Calculated properties

sphalerite-type Al0.67Sc0.33N with Si occupying 6.25% of the cation sublattice and compensating vacancies occupying 2.08% of it, σ = 0, single SQS configuration, Al28Sc16Si3N48 by r²SCAN (remark: not checked against measurements) -> E − Ewz 99.9 meV per formula unit